Sn$_3$Pb$_3$S$_2$Se$_4$ (C2, #5), -0.5% equibiaxial strain in (010) by PET-OMat-S (machine-learned potential) (remark: without LO-TO splitting) → highest phonon wavenumber at q = 0 (without LO–TO splitting) 190 cm-1